Relaxed structures from a DFT study of S on P's site next to Zn on Ga's site in GaP (F-43m)

They can include metastable forms and reference structures, such as a clean host or a free molecule. Learned potentials proposed many of the starting structures, and made any amorphous part.

A periodic cell (Ga127P127SZn), relaxed in HSE06:
256
Lattice="-10.9302 10.9302 10.9302 10.9302 -10.9302 10.9302 10.9302 10.9302 -10.9302" pbc="T T T"
Ga 10.904 8.16 -8.16
P 12.309 6.826 -6.826
P 9.565 9.58 -6.842
P 6.822 12.298 -6.823
Ga 5.466 5.467 -5.467
Ga 10.926 5.46 -5.46
Ga 8.202 8.198 -5.472
P 6.833 4.101 -4.101
P 12.298 4.098 -4.098
P 4.101 6.834 -4.101
P 9.565 6.834 -4.1
P 6.835 9.566 -4.104
P 4.095 12.297 -4.095
Ga 5.462 2.736 -2.736
Ga 10.93 2.732 -2.732
Ga 16.403 2.726 -2.727
Ga 8.197 5.466 -2.733
Ga 13.664 5.462 -2.728
Ga 5.468 8.198 -2.736
Ga 10.929 8.196 -2.728
Ga 2.731 10.929 -2.731
Ga 8.198 10.93 -2.734
Ga 5.464 13.663 -2.733
Ga 2.732 16.402 -2.729
P 1.38 1.365 -1.365
P 6.829 1.368 -1.368
P 12.298 1.367 -1.367
P 17.771 1.364 -1.364
P 4.107 4.108 -1.368
P 9.563 4.099 -1.367
P 15.032 4.097 -1.366
P 1.366 6.83 -1.367
P 6.835 6.835 -1.367
P 12.297 6.831 -1.365
P 4.1 9.563 -1.368
P 9.564 9.565 -1.366
P 1.365 12.296 -1.366
P 6.831 12.297 -1.367
P 4.097 15.03 -1.365
Ga 5.471 -0.001 0.001
Ga 10.932 0.001 -0.001
Ga 16.4 0.002 -0.003
Ga 2.719 2.739 -0.028
Ga 8.197 2.732 0
Ga 13.665 2.733 0.001
Ga 5.467 5.47 -0.003
Ga 10.929 5.464 0.002
Ga 2.732 8.196 -0.002
Ga 8.199 8.199 0.001
Ga -0.001 10.928 -0.001
Ga 5.466 10.928 -0.001
Ga 2.734 13.658 -0.001
Ga 0.001 16.39 0.001
P 4.088 1.365 1.35
S 1.397 -1.397 1.397
P 6.836 -1.366 1.366
P 12.298 -1.365 1.365
P 17.764 -1.365 1.364
P -1.365 1.365 1.38
P 9.565 1.366 1.365
P 15.031 1.367 1.366
P 1.364 4.096 1.364
P 6.826 4.095 1.365
P 12.297 4.099 1.366
P -1.367 6.83 1.366
P 4.098 6.831 1.365
P 9.562 6.83 1.367
P 1.365 9.562 1.365
P 6.831 9.564 1.367
P -1.366 12.296 1.365
P 4.1 12.295 1.366
P 1.366 15.024 1.366
Ga 5.48 -2.734 2.734
Ga 10.933 -2.731 2.731
Ga 16.397 -2.727 2.727
Ga 8.202 0.001 2.734
Ga 13.665 0.002 2.732
Ga 19.121 0.028 2.719
Ga -0.029 2.739 2.719
Ga 5.459 2.728 2.732
Ga 10.931 2.731 2.731
Ga 16.395 2.736 2.733
Ga 2.727 5.463 2.727
Ga 8.194 5.462 2.732
Ga 13.662 5.467 2.733
Ga -0.003 8.196 2.732
Ga 5.463 8.197 2.732
Ga 10.928 8.198 2.734
Ga -2.731 10.929 2.731
Ga 2.731 10.928 2.731
Ga 8.198 10.929 2.735
Ga -0.001 13.658 2.734
Ga 5.468 13.658 2.734
Ga -2.729 16.402 2.732
Ga 2.734 16.38 2.734
Ga 2.77 0.026 2.77
P 6.835 -4.102 4.102
P 12.297 -4.097 4.097
P 17.763 -4.095 4.095
P 4.105 -1.379 4.105
P 9.566 -1.367 4.1
P 15.029 -1.366 4.098
P 1.35 1.365 4.088
P 6.83 1.365 4.097
P 12.297 1.368 4.1
P -1.368 4.108 4.107
P 4.095 4.097 4.095
P 9.563 4.095 4.095
P 15.027 4.101 4.101
P -4.101 6.834 4.101
P 1.365 6.831 4.098
P 6.829 6.829 4.097
P 12.296 6.832 4.099
P -1.368 9.563 4.1
P 4.097 9.564 4.097
P 9.563 9.564 4.1
P -4.095 12.297 4.095
P 1.366 12.295 4.1
P 6.833 12.296 4.101
P -1.365 15.03 4.097
P 4.102 15.025 4.102
Ga 5.469 -5.469 5.469
Ga 10.933 -5.465 5.465
Ga 2.734 -2.734 5.48
Ga 8.202 -2.734 5.468
Ga 13.663 -2.732 5.463
Ga 0.001 -0.001 5.471
Ga 5.47 0.004 5.47
Ga 10.932 0.001 5.466
Ga 16.39 0.002 5.467
Ga -2.736 2.736 5.462
Ga 2.732 2.728 5.459
Ga 8.197 2.733 5.464
Ga 13.662 2.736 5.468
Ga -5.467 5.467 5.466
Ga -0.003 5.47 5.467
Ga 5.463 5.464 5.463
Ga 10.928 5.463 5.46
Ga -2.736 8.198 5.468
Ga 2.731 8.197 5.463
Ga 8.194 8.197 5.465
Ga -0.001 10.928 5.466
Ga 5.465 10.928 5.464
Ga -2.733 13.663 5.464
Ga 2.734 13.658 5.468
P 6.834 -6.834 6.834
P 12.296 -6.828 6.828
P 4.102 -4.102 6.835
P 9.564 -4.102 6.833
P 1.366 -1.366 6.836
P 6.832 -1.368 6.832
P 12.296 -1.367 6.831
P -1.368 1.368 6.829
P 4.097 1.365 6.83
P 9.564 1.367 6.831
P -4.101 4.101 6.833
P 1.365 4.095 6.826
P 6.829 4.097 6.829
P 12.295 4.104 6.835
P -1.367 6.835 6.835
P 4.097 6.83 6.829
P 9.563 6.823 6.822
P -4.104 9.566 6.835
P 1.367 9.564 6.831
P 6.828 9.564 6.828
P -6.823 12.298 6.822
P -1.367 12.297 6.831
P 4.102 12.296 6.833
Ga 10.951 -8.208 8.208
Ga 8.204 -5.473 8.204
Ga 13.664 -5.465 8.194
Ga 5.468 -2.734 8.202
Ga 10.931 -2.735 8.198
Ga 2.734 0.001 8.202
Ga 8.199 0.001 8.199
Ga 0 2.732 8.197
Ga 5.464 2.733 8.197
Ga 10.93 2.734 8.198
Ga -2.733 5.466 8.197
Ga 2.732 5.462 8.194
Ga 8.194 5.468 8.194
Ga -5.472 8.198 8.202
Ga 0.001 8.199 8.199
Ga 5.465 8.197 8.194
Ga 10.902 8.211 8.191
Ga -2.734 10.93 8.198
Ga 2.735 10.929 8.198
Ga 8.208 10.909 8.208
P 9.566 -6.841 9.566
P 6.833 -4.102 9.564
P 4.1 -1.367 9.566
P 9.563 -1.368 9.563
P 1.365 1.366 9.565
P 6.831 1.367 9.564
P -1.367 4.099 9.563
P 4.095 4.095 9.563
P 9.562 4.101 9.562
P -4.1 6.834 9.565
P 1.367 6.83 9.562
P 6.822 6.823 9.563
P 12.28 6.842 9.565
P -6.842 9.58 9.565
P -1.366 9.565 9.564
P 4.1 9.564 9.563
P 9.565 9.55 9.565
Zn 10.882 -10.883 10.882
Ga 5.465 -5.465 10.933
Ga 10.928 -5.47 10.928
Ga 2.731 -2.731 10.933
Ga 8.198 -2.735 10.931
Ga -0.001 0.001 10.932
Ga 5.466 0.001 10.932
Ga -2.732 2.732 10.93
Ga 2.731 2.731 10.931
Ga 8.198 2.734 10.93
Ga -5.46 5.46 10.926
Ga 0.002 5.464 10.929
Ga 5.46 5.463 10.928
Ga -8.16 8.16 10.904
Ga -2.728 8.196 10.929
Ga 2.734 8.198 10.928
Ga 8.191 8.211 10.902
Ga 8.208 -8.209 10.951
P 6.828 -6.828 12.296
P 4.097 -4.097 12.296
P 1.365 -1.365 12.298
P 6.831 -1.367 12.296
P -1.367 1.367 12.298
P 4.1 1.368 12.297
P -4.098 4.098 12.298
P 1.366 4.099 12.297
P 6.835 4.104 12.295
P -6.826 6.826 12.309
P -1.365 6.831 12.297
P 4.099 6.832 12.296
P 9.565 6.842 12.28
Ga 8.194 -5.465 13.664
Ga 5.463 -2.732 13.663
Ga 2.732 0.002 13.665
Ga 0.001 2.733 13.665
Ga 5.468 2.736 13.662
Ga -2.728 5.462 13.664
Ga 2.733 5.467 13.662
P 4.098 -1.366 15.029
P 1.366 1.367 15.031
P -1.366 4.097 15.032
P 4.101 4.101 15.027
Ga 2.727 -2.727 16.397
Ga -0.003 0.002 16.4
Ga 5.467 0.002 16.39
Ga -2.726 2.726 16.403
Ga 2.733 2.736 16.395
P 4.095 -4.095 17.763
P 1.364 -1.364 17.764
P -1.364 1.364 17.771
Ga 2.719 0.028 19.121

A periodic cell (Ga127P127SZn), relaxed in DD-r2SCAN (10.7% exact exchange):
256
Lattice="-10.8878 10.8878 10.8878 10.8878 -10.8878 10.8878 10.8878 10.8878 -10.8878" pbc="T T T"
Ga 10.861 8.129 -8.129
P 12.26 6.8 -6.8
P 9.528 9.543 -6.816
P 6.796 12.25 -6.797
Ga 8.169 8.166 -5.45
Ga 5.445 5.446 -5.446
Ga 10.884 5.439 -5.439
P 6.806 4.085 -4.084
P 12.25 4.083 -4.082
P 4.084 6.807 -4.085
P 9.527 6.807 -4.084
P 6.808 9.529 -4.088
P 4.079 12.25 -4.079
Ga 5.44 2.725 -2.725
Ga 10.886 2.721 -2.721
Ga 16.339 2.716 -2.716
Ga 8.165 5.445 -2.722
Ga 13.61 5.441 -2.717
Ga 5.446 8.166 -2.725
Ga 10.887 8.165 -2.717
Ga 2.72 10.887 -2.721
Ga 8.166 10.888 -2.723
Ga 5.443 13.61 -2.722
Ga 2.721 16.338 -2.718
P 1.371 1.357 -1.357
P 6.802 1.363 -1.362
P 12.249 1.362 -1.362
P 17.702 1.359 -1.358
P 4.09 4.092 -1.362
P 9.526 4.083 -1.361
P 14.973 4.081 -1.36
P 1.36 6.803 -1.362
P 6.808 6.809 -1.361
P 12.248 6.804 -1.359
P 4.084 9.526 -1.363
P 9.526 9.528 -1.36
P 1.359 12.248 -1.361
P 6.804 12.249 -1.361
P 4.08 14.972 -1.36
Ga 5.449 -0.001 0.001
Ga 10.889 0.001 0
Ga 16.336 0.002 -0.002
Ga 2.707 2.727 -0.028
Ga 8.164 2.722 0
Ga 13.611 2.722 0.001
Ga 5.445 5.449 -0.002
Ga 10.886 5.443 0.002
Ga 2.721 8.164 -0.002
Ga 8.166 8.167 0.001
Ga -0.001 10.886 -0.001
Ga 5.444 10.886 -0.001
Ga 2.723 13.606 0
Ga 0 16.326 0.001
P 4.071 1.36 1.345
S 1.387 -1.388 1.388
P 6.809 -1.361 1.361
P 12.25 -1.36 1.36
P 17.695 -1.359 1.359
P -1.357 1.357 1.372
P 9.527 1.361 1.36
P 14.972 1.362 1.361
P 1.358 4.08 1.359
P 6.799 4.079 1.36
P 12.249 4.083 1.361
P -1.362 6.803 1.361
P 4.082 6.805 1.36
P 9.524 6.803 1.362
P 1.359 9.525 1.36
P 6.804 9.527 1.362
P -1.361 12.248 1.36
P 4.083 12.247 1.361
P 1.36 14.966 1.361
Ga 5.458 -2.723 2.723
Ga 10.89 -2.721 2.721
Ga 16.333 -2.716 2.716
Ga 8.17 0.001 2.724
Ga 13.611 0.002 2.722
Ga 19.048 0.028 2.708
Ga -0.028 2.727 2.708
Ga 5.437 2.718 2.722
Ga 10.888 2.721 2.721
Ga 16.331 2.725 2.723
Ga 2.715 5.442 2.716
Ga 8.162 5.441 2.722
Ga 13.608 5.446 2.723
Ga -0.003 8.164 2.722
Ga 5.441 8.165 2.721
Ga 10.885 8.166 2.724
Ga -2.721 10.887 2.721
Ga 2.72 10.885 2.721
Ga 8.165 10.887 2.724
Ga -0.001 13.606 2.724
Ga 5.446 13.605 2.723
Ga -2.718 16.338 2.722
Ga 2.723 16.317 2.723
Ga 2.758 0.026 2.759
P 6.808 -4.086 4.086
P 12.248 -4.082 4.082
P 17.693 -4.079 4.08
P 4.087 -1.373 4.088
P 9.528 -1.361 4.084
P 14.97 -1.36 4.082
P 1.344 1.36 4.072
P 6.803 1.36 4.081
P 12.249 1.363 4.085
P -1.363 4.092 4.091
P 4.079 4.082 4.08
P 9.526 4.079 4.08
P 14.968 4.085 4.085
P -4.086 6.807 4.085
P 1.36 6.805 4.082
P 6.802 6.803 4.081
P 12.247 6.806 4.083
P -1.363 9.526 4.085
P 4.081 9.527 4.082
P 9.525 9.527 4.085
P -4.08 12.25 4.08
P 1.361 12.247 4.084
P 6.806 12.248 4.086
P -1.361 14.972 4.081
P 4.085 14.967 4.086
Ga 5.447 -5.448 5.448
Ga 10.89 -5.444 5.444
Ga 8.17 -2.723 5.447
Ga 13.61 -2.721 5.442
Ga 0 -0.001 5.45
Ga 5.448 0.004 5.449
Ga 10.889 0.001 5.445
Ga 16.326 0.003 5.446
Ga -2.726 2.725 5.441
Ga 2.721 2.718 5.438
Ga 8.165 2.722 5.443
Ga 13.609 2.726 5.447
Ga -5.447 5.446 5.446
Ga -0.003 5.449 5.446
Ga 5.441 5.443 5.442
Ga 10.885 5.442 5.439
Ga -2.726 8.166 5.447
Ga 2.72 8.165 5.442
Ga 8.162 8.165 5.444
Ga -0.001 10.886 5.445
Ga 5.443 10.885 5.444
Ga -2.723 13.61 5.443
Ga 2.723 13.605 5.447
Ga 2.723 -2.723 5.459
P 6.807 -6.807 6.808
P 12.248 -6.803 6.803
P 4.085 -4.086 6.809
P 9.527 -4.086 6.807
P 1.36 -1.361 6.81
P 6.805 -1.362 6.805
P 12.248 -1.362 6.805
P -1.363 1.363 6.803
P 4.08 1.36 6.804
P 9.526 1.362 6.805
P -4.085 4.085 6.807
P 1.359 4.079 6.8
P 6.802 4.081 6.803
P 12.247 4.088 6.809
P -1.362 6.809 6.809
P 4.08 6.803 6.803
P 9.525 6.797 6.796
P -4.089 9.529 6.809
P 1.361 9.527 6.805
P 6.802 9.527 6.803
P -6.798 12.25 6.796
P -1.362 12.249 6.805
P 4.085 12.248 6.807
Ga 10.908 -8.178 8.178
Ga 8.171 -5.452 8.172
Ga 13.61 -5.444 8.163
Ga 5.446 -2.723 8.171
Ga 10.888 -2.724 8.166
Ga 2.723 0.001 8.17
Ga 8.166 0.001 8.167
Ga -0.001 2.722 8.165
Ga 5.443 2.722 8.166
Ga 10.887 2.723 8.166
Ga -2.723 5.445 8.166
Ga 2.721 5.441 8.163
Ga 8.162 5.447 8.163
Ga -5.451 8.166 8.17
Ga 0.001 8.167 8.167
Ga 5.443 8.165 8.163
Ga 10.859 8.18 8.161
Ga -2.724 10.888 8.166
Ga 2.723 10.887 8.166
Ga 8.177 10.867 8.178
P 9.529 -6.815 9.53
P 6.806 -4.086 9.527
P 4.083 -1.361 9.529
P 9.525 -1.362 9.526
P 1.359 1.361 9.528
P 6.804 1.362 9.527
P -1.362 4.083 9.526
P 4.079 4.079 9.526
P 9.525 4.085 9.526
P -4.085 6.807 9.528
P 1.361 6.803 9.525
P 6.796 6.797 9.526
P 12.232 6.816 9.528
P -6.816 9.543 9.528
P -1.361 9.528 9.527
P 4.084 9.527 9.526
P 9.53 9.516 9.531
Zn 10.838 -10.839 10.839
Ga 8.177 -8.178 10.909
Ga 5.443 -5.444 10.891
Ga 10.885 -5.449 10.886
Ga 2.72 -2.721 10.891
Ga 8.165 -2.724 10.889
Ga -0.001 0.001 10.89
Ga 5.444 0.001 10.89
Ga -2.722 2.721 10.887
Ga 2.72 2.721 10.889
Ga 8.166 2.723 10.888
Ga -5.44 5.439 10.884
Ga 0.001 5.443 10.887
Ga 5.439 5.442 10.886
Ga -8.129 8.129 10.862
Ga -2.718 8.165 10.887
Ga 2.723 8.166 10.886
Ga 8.16 8.18 10.86
P 6.802 -6.803 12.249
P 4.081 -4.082 12.249
P 6.804 -1.362 12.249
P 4.084 1.363 12.25
P 1.36 4.083 12.25
P 6.808 4.088 12.247
P -1.36 6.804 12.249
P 4.082 6.806 12.248
P 9.528 6.816 12.233
P 1.359 -1.36 12.251
P -1.362 1.362 12.25
P -4.083 4.083 12.25
P -6.801 6.8 12.261
Ga 8.162 -5.444 13.611
Ga 5.441 -2.721 13.611
Ga 2.721 0.002 13.612
Ga 0 2.722 13.612
Ga 5.446 2.726 13.61
Ga -2.718 5.441 13.611
Ga 2.722 5.446 13.609
P 4.082 -1.36 14.971
P 1.36 1.362 14.973
P -1.361 4.081 14.974
P 4.084 4.085 14.969
Ga 2.715 -2.716 16.334
Ga -0.003 0.002 16.337
Ga 5.445 0.003 16.327
Ga -2.717 2.716 16.34
Ga 2.722 2.725 16.332
P 4.079 -4.079 17.694
P 1.359 -1.359 17.696
P -1.359 1.359 17.703
Ga 2.707 0.028 19.048

A periodic cell (Ga127P127SZn), relaxed in r2SCAN:
256
Lattice="-10.9039 10.9039 10.9039 10.9039 -10.9039 10.9039 10.9039 10.9039 -10.9039" pbc="T T T"
Ga 10.876 8.141 -8.14
P 12.278 6.81 -6.81
P 9.541 9.558 -6.825
P 6.806 12.268 -6.807
Ga 5.452 5.454 -5.453
Ga 8.181 8.178 -5.458
Ga 10.899 5.448 -5.447
P 6.815 4.091 -4.09
P 12.267 4.089 -4.088
P 4.089 6.817 -4.091
P 9.541 6.817 -4.09
P 6.818 9.543 -4.094
P 4.084 12.268 -4.085
Ga 5.448 2.729 -2.729
Ga 10.902 2.725 -2.725
Ga 16.363 2.72 -2.719
Ga 13.63 5.449 -2.721
Ga 8.176 5.453 -2.726
Ga 5.454 8.178 -2.729
Ga 10.902 8.177 -2.721
Ga 2.723 10.903 -2.725
Ga 8.177 10.904 -2.727
Ga 5.45 13.63 -2.726
Ga 2.724 16.362 -2.721
P 1.37 1.356 -1.356
P 6.812 1.365 -1.364
P 12.267 1.364 -1.363
P 17.728 1.361 -1.36
P 4.095 4.097 -1.363
P 9.539 4.089 -1.363
P 14.994 4.087 -1.362
P 1.362 6.813 -1.363
P 6.817 6.818 -1.363
P 12.266 6.814 -1.361
P 4.089 9.54 -1.364
P 9.54 9.542 -1.362
P 1.36 12.266 -1.362
P 6.813 12.267 -1.363
P 4.086 14.994 -1.362
Ga 5.456 -0.001 0.001
Ga 10.905 0.001 0
Ga 16.36 0.002 -0.002
Ga 2.71 2.731 -0.028
Ga 8.176 2.726 0
Ga 13.631 2.726 0.001
Ga 5.452 5.456 -0.002
Ga 10.902 5.451 0.002
Ga 2.724 8.176 -0.002
Ga 8.178 8.179 0.002
Ga -0.002 10.902 0
Ga 5.451 10.902 0
Ga 2.726 13.626 0
Ga 0 16.35 0.001
P 4.077 1.362 1.347
S 1.385 -1.386 1.387
P 6.818 -1.363 1.363
P 12.267 -1.362 1.362
P 17.721 -1.361 1.361
P -1.358 1.356 1.372
P 9.54 1.363 1.362
P 14.993 1.364 1.363
P 1.36 4.086 1.361
P 6.808 4.085 1.362
P 12.266 4.089 1.363
P -1.365 6.813 1.363
P 4.087 6.815 1.363
P 9.538 6.813 1.364
P 1.361 9.539 1.362
P 6.814 9.541 1.364
P -1.364 12.266 1.362
P 4.089 12.265 1.364
P 1.362 14.988 1.363
Ga 5.465 -2.727 2.728
Ga 10.905 -2.725 2.725
Ga 16.357 -2.72 2.72
Ga 8.181 0.001 2.728
Ga 13.631 0.002 2.726
Ga 19.076 0.028 2.711
Ga -0.029 2.731 2.711
Ga 5.444 2.722 2.726
Ga 10.904 2.725 2.725
Ga 16.355 2.729 2.727
Ga 2.719 5.45 2.72
Ga 8.173 5.449 2.726
Ga 13.628 5.454 2.727
Ga -0.004 8.176 2.726
Ga 5.449 8.177 2.725
Ga 10.9 8.178 2.728
Ga -2.726 10.903 2.725
Ga 2.724 10.901 2.725
Ga 8.177 10.903 2.728
Ga -0.002 13.626 2.728
Ga 5.454 13.626 2.728
Ga 2.726 16.341 2.728
Ga -2.723 16.362 2.726
Ga 2.762 0.027 2.763
P 6.817 -4.092 4.092
P 12.266 -4.088 4.088
P 17.719 -4.085 4.086
P 4.093 -1.375 4.094
P 9.541 -1.363 4.09
P 14.992 -1.362 4.089
P 1.345 1.362 4.079
P 6.813 1.362 4.087
P 12.266 1.365 4.091
P -1.365 4.097 4.097
P 4.084 4.088 4.086
P 9.539 4.085 4.086
P 14.99 4.091 4.091
P -4.092 6.817 4.091
P 1.361 6.815 4.089
P 6.811 6.813 4.087
P 12.265 6.816 4.09
P -1.366 9.54 4.091
P 4.087 9.541 4.088
P 9.539 9.541 4.091
P -4.087 12.268 4.086
P 1.362 12.265 4.09
P 6.816 12.266 4.092
P -1.363 14.994 4.087
P 4.091 14.989 4.092
Ga -2.73 2.729 5.45
Ga 2.724 2.722 5.446
Ga 10.9 5.45 5.448
Ga 5.455 -5.456 5.456
Ga 10.905 -5.452 5.453
Ga 2.726 -2.727 5.467
Ga 8.181 -2.727 5.455
Ga 13.629 -2.725 5.45
Ga 0 -0.001 5.458
Ga 5.455 0.004 5.457
Ga 10.905 0.001 5.453
Ga 16.35 0.003 5.454
Ga 8.176 2.726 5.452
Ga 13.628 2.73 5.456
Ga -5.455 5.454 5.454
Ga -0.004 5.456 5.454
Ga 5.449 5.451 5.45
Ga -2.731 8.178 5.456
Ga 2.724 8.177 5.45
Ga 8.173 8.177 5.453
Ga -0.002 10.902 5.453
Ga 5.451 10.901 5.453
Ga -2.728 13.63 5.452
Ga 2.726 13.626 5.455
P 6.816 -6.817 6.818
P 12.265 -6.813 6.814
P 4.091 -4.092 6.819
P 9.54 -4.092 6.817
P 1.362 -1.363 6.82
P 6.814 -1.364 6.816
P 12.266 -1.364 6.815
P -1.366 1.364 6.814
P 4.086 1.362 6.814
P 9.539 1.364 6.815
P -4.092 4.091 6.817
P 1.36 4.085 6.81
P 6.812 4.087 6.814
P 12.264 4.094 6.819
P -1.365 6.818 6.819
P 4.086 6.813 6.813
P 9.539 6.808 6.807
P -4.095 9.543 6.819
P 1.362 9.541 6.815
P 6.812 9.541 6.814
P -6.809 12.268 6.807
P -1.365 12.267 6.815
P 4.091 12.267 6.817
Ga 10.923 -8.19 8.191
Ga 8.183 -5.46 8.185
Ga 13.629 -5.452 8.175
Ga 5.453 -2.727 8.183
Ga 10.903 -2.728 8.178
Ga 2.726 0.001 8.183
Ga 8.177 0.001 8.179
Ga -0.001 2.726 8.177
Ga 5.45 2.726 8.178
Ga 10.902 2.727 8.179
Ga 2.725 5.449 8.175
Ga -2.728 5.453 8.178
Ga 8.173 5.455 8.175
Ga -5.46 8.178 8.182
Ga 0 8.179 8.179
Ga 5.451 8.177 8.175
Ga 10.874 8.193 8.173
Ga -2.728 10.904 8.179
Ga 2.727 10.903 8.178
Ga 8.189 10.883 8.191
P 9.542 -6.825 9.544
P 6.816 -4.092 9.542
P 4.088 -1.363 9.543
P 9.539 -1.364 9.541
P 1.36 1.363 9.542
P 6.813 1.364 9.541
P -1.364 4.089 9.541
P 4.084 4.085 9.541
P 9.538 4.091 9.54
P -4.091 6.817 9.542
P 1.363 6.813 9.539
P 6.806 6.808 9.54
P 12.249 6.826 9.542
P -1.363 9.542 9.542
P 4.089 9.541 9.54
P 9.546 9.532 9.548
P -6.827 9.558 9.542
Zn 10.853 -10.854 10.855
Ga 8.189 -8.19 10.925
Ga 5.451 -5.452 10.907
Ga 10.9 -5.457 10.902
Ga 2.724 -2.725 10.907
Ga 8.177 -2.728 10.905
Ga -0.002 0.001 10.906
Ga 5.451 0.001 10.906
Ga -2.726 2.725 10.904
Ga 2.724 2.725 10.905
Ga 8.177 2.727 10.904
Ga -5.449 5.448 10.901
Ga 0.001 5.451 10.904
Ga 5.446 5.45 10.902
Ga -8.142 8.141 10.877
Ga -2.723 8.176 10.904
Ga 2.727 8.178 10.902
Ga 8.172 8.193 10.876
P 6.812 -6.813 12.267
P 4.087 -4.088 12.267
P 1.361 -1.362 12.269
P 6.814 -1.364 12.267
P -1.365 1.364 12.269
P 4.089 1.365 12.268
P -4.09 4.089 12.269
P 1.362 4.089 12.268
P 6.818 4.094 12.266
P -6.811 6.81 12.28
P -1.362 6.814 12.268
P 4.088 6.816 12.266
P 9.541 6.826 12.25
Ga 8.173 -5.452 13.631
Ga 5.449 -2.725 13.631
Ga 2.724 0.002 13.632
Ga 0 2.726 13.632
Ga 5.454 2.73 13.63
Ga -2.723 5.449 13.632
Ga 2.726 5.454 13.629
P 4.087 -1.362 14.994
P 1.362 1.364 14.995
P -1.364 4.087 14.996
P 4.089 4.091 14.991
Ga 2.719 -2.72 16.358
Ga -0.004 0.002 16.361
Ga 5.452 0.003 16.352
Ga -2.721 2.72 16.364
Ga 2.726 2.729 16.357
P 4.084 -4.085 17.72
P 1.36 -1.361 17.722
P -1.362 1.361 17.729
Ga 2.71 0.028 19.077
